Simulation summary

gas-phase dissociation RhCp(N2) → RhCp + N2 by B2GP-PLYP-D3(BJ)//ωB97X-D3(BJ) (remark: not checked against measurements; a ground state's spin is unsure) => 0 K bond dissociation energy 0.92 eV
θ-Al2O3 (C2/m), H migration by the interstitial mechanism, path: the lowest for long-range travel along one line, charge -1 by DFT (r2SCAN) (remark: not checked against measurements) => lowest principal value of the migration dipole tensor, P_saddle − ⟨P_ground⟩ with the ground state averaged over its orientations (positive when it dilates the lattice) -9.1 eV, intermediate principal component of the activation elastic dipole, saddle point minus orientation-averaged ground state (positive if it expands the crystal) 4.0 eV, largest eigenvalue of ΔPij = Pij(saddle) − ⟨Pij(ground state)⟩ averaged over orientations (positive for lattice expansion) 10.2 eV
HfO2:(Al,F) in the polar Pca2₁ phase, 6.25% cation-site Al and 3.12% anion-site F, σ = 0, single SQS configuration, Hf30Al2O62F2 by DFT-LDA (remark: not checked against measurements) => average high-frequency dielectric constant ε∞ 5.00
monoclinic Al3N4Y (Cm, No. 8), Cu atom occupying an Al lattice site (CuAl), ordered alloy, Wyckoff position 2a, coordinated by 4 N at an average distance of 1.96 Å by DFT (r2SCAN) (remark: the spin is unsure) => unpaired electron count at charge +4 0.0, unpaired electron count at charge +3 1, unpaired electron count at charge -1 1, unpaired electron count at charge -2 0.0, m_loc(Cu), q = +3, PAW-sphere projection 0.16 μ_B, m_loc(Cu), q = -1, PAW-sphere projection 0.43 μ_B
zinc blende AlN with Mg on 12.5% of the cation sites and Ti on 12.5% of the cation sites, stress-free, one quasi-random Al36Mg6Ti6N48 cell by r2SCAN+rVV10 => average effective coordination number of N 3.9, average length of bonds to N 1.911 Å
low-cristobalite SiO2(101) carrying 4.9 single (Q³) SiOH groups per 100 Å², reaction O-Zr(C5H5)(NMe2)2* + H → O-Zr(C5H5)(NMe2)(NMeCH2)* + H2 (hydrogen abstraction by a radical; following O-H* + ZrCp(NMe2)3 → O-Zr(C5H5)(NMe2)2* + HNMe2; the grafted Zr is bonded to one O of the surface), 1.63 nm² supercell by HSE06-D3(BJ)//r2SCAN+rVV10 (remark: not checked against measurements) => reaction energy after byproduct desorption, relative to the separated reactants -0.55 eV, E(adsorbed products before desorption) − E(separated reactants) -0.61 eV, desorption energy of the gas-phase product 0.06 eV
hexagonal molybdenum monophosphide (MoP) (P-6m2, No. 187), isolated 0.84 nm thick (10-10) slab, 6 atomic layers thick, inequivalent surfaces, P termination on top by PBEsol on rescaled r2SCAN geometries (remark: not checked against measurements) => per-atom excess energy E_exc vs. bulk (0 K) 0.519 eV atom⁻¹, excess energy normalized by the nominal surface area at 0 K 2.46 J/m^2
gas-phase reaction WOF4(AsH3) → WOF4 + AsH3 by a collision-limit estimate on PBE0-D3(BJ) (remark: not checked against measurements) => log10 of an upper bound on the high-pressure rate constant in s⁻¹ at 200 °C 12.3, log10 of an upper bound on the high-pressure rate constant in s⁻¹ at 300 °C 12.9
O vacancy near the interface of m-ZrO2(001) on a-SiO2, a-SiO2 side, 4.9 Å from interface 1, site with 2 Si nearest neighbors by hybrid DFT (HSE06) (remark: one site in one model; a metastable level; this method missed its lab check) => CTL (+2/+1) relative to the m-ZrO2 VBM 2.01 eV, E_CBM(monoclinic ZrO2) − ε(+2/+1) 3.20 eV, (+2/+1) charge transition level above the VBM of amorphous SiO2 2.56 eV, CTL (+2/+1) depth below the a-SiO2 CBM 4.92 eV, CTL (+1/0) relative to the m-ZrO2 VBM 1.25 eV, E_CBM(monoclinic ZrO2) − ε(+1/0) 3.96 eV
B2 nickel monoaluminide, Cr atom occupying an Al lattice site (CrAl) by DFT (r2SCAN) (remark: not checked against measurements) => relaxation volume ΔV_rel 1.4 Å3, solute local moment 3.0 μ_B, defect-induced change in total magnetic moment 3.8 μ_B, slope of the defect formation energy versus biaxial strain in the (001) plane (tensile positive) -11 meV/%, formation energy change per unit tensile strain under [100] uniaxial stress -3 meV/%
Fe–Ta pair (neutral atoms, isolated), lowest electronic state found, interaction energy divided by the bare nuclear Coulomb repulsion by scalar-relativistic r2SCAN (remark: not checked against measurements; lacks spin-orbit coupling, which matters here) => V(r)/[Z₁Z₂e²/(4πε₀r)] at a separation of 1.6 Å -8.92e-06, V(r)/[Z₁Z₂e²/(4πε₀r)] at a separation of 1.8 Å -0.000160
bond-breaking step HCOOH* → COOH* + H* on fluorine-precovered molybdenum (110), 10.7 F nm⁻², surface cell area 1.12 nm² by optB88-vdW//rev-vdW-DF2 (remark: not checked against measurements; the layer rearranges into a higher form than its reference, and a lower one may exist; the layer has a lower arrangement that the search missed) => surface reaction energy ΔE, each adsorbate in its own cell -0.52 eV